Crystal; Method; Remark; Thermochemical threshold at 0 K [eV]
electron-attachment-induced C6H6 loss from gas-phase Mo(C6H6)(CO)2 giving Mo(CO)2⁻; r2SCAN-D4//ωB97X-D3(BJ); not checked against measurements; 1.45